PBEsol predicts that a neutral V_O center in Ti₈C₄NO₃ in R3̄m, no. 166 (32-atom cell, from the pure elements) has a formation energy of 4.65 eV.
r2SCAN predicts that a neutral V_Bi center (8-fold site) in Ba₅Bi₂O₂ in P4/mmm, no. 123 (36-atom cell, from the pure elements) has a formation energy of 3.58 eV.
PBEsol predicts that Rh₃Cu₄ (110) in I4/mmm, no. 139 (9.4 Å film) has a work function of 5.06 eV.
HSE06 predicts that TiTa₂NbC₄ (110) in P4mm, no. 99 (8.8 Å film) (remark: doubtful) has a work function of 3.49 eV.
r²SCAN+D3(BJ)-ATM predicts that ZnGa₄As₄S (112̄0) in R3m, no. 160 (4.0 Å film) has a surface energy of 0.64 J/m².
B3LYP predicts that Ga₃SiCP₂N in Pm, no. 6 has a calculated band gap of 1.79 eV.
HSE06 gives a neutral Cᵢ center in Sr₈AuAs₅ in I4̄, no. 82 (28-atom cell, from the pure elements) (remark: doubtful: it includes the strain energy of another functional's geometry) a formation energy of 3.52 eV.
PBEsol predicts that a Ge_In center (next to 3 As and 1 P) in In₂Ga₃P₂As₃ in Cm, no. 8 (1 in 6) (remark: doubtful) has a substitution energy of 0.69 eV.
PBEsol predicts that TiFe₃Al₂ (110) in P4/mmm, no. 123 (12.2 Å film) has a work function of 4.66 eV.
HSE06 gives a neutral Mn vacancy (site 3 of 5) in BiMn7O12 in Cm (40-atom cell) a net spin moment of the cell of 49 μB and a largest spin moment on one atom of 3.654 μB.
HISS gives Ni3In4 in C2/m a density of states within about 0.2 eV of the Fermi level of 0.355 states/eV per atom.
WC predicts that Al₅P₂As₃ in Imm2, no. 44 (remark: doubtful) has a mean electron effective mass of 0.31 electron masses.
r2SCAN gives Ti₃Ni₂Si₄ (001) in C2/m, no. 12 (6.8 Å film) a work function of 4.07 eV.
PBEsol predicts that double perovskite MgLa₂PtO₆ (010) (5.6 Å film) has an ionization potential of 5.14 eV.
PBEsol gives CrCo₂GaC in P4/mmm, no. 123 a lattice constant a of 3.726 Å and a lattice constant c of 3.792 Å.
PBEsol predicts that a Na_Sn center in rutile stannic oxide (25% Na) has a net spin moment of the cell of 3 μB and a largest spin moment on one atom of 0.693 μB.